Task: estimate the HSE06@PBE result for the (110) surface of LiMgAs [F-43m] (11.0 Å film).
Answer: calculated direct gap E_g,dir 2.061 eV

Task: estimate the r2SCAN meta-GGA result for MgZnCd4O6 [Cm].
Answer: calculated energy gap 0.6 eV

Task: estimate the PBE+D3(BJ) result for the point defect Bi_{W} (site 3 of 4) in ordered WSe1.75Te0.25 [No. 6] (dopant: Bi, 25%) (remark: doubtful).
Answer: total spin magnetic moment of the cell 0.346 μ_B and maximum spin magnetic moment on a single atom 0.162 μ_B

Task: estimate the DFT (PBE) result for the (001) RuO2 surface [No. 136] (film thickness 4.7 Å).
Answer: density of states N(E) averaged over approximately E_F ± 0.2 eV 0.722 states/eV per atom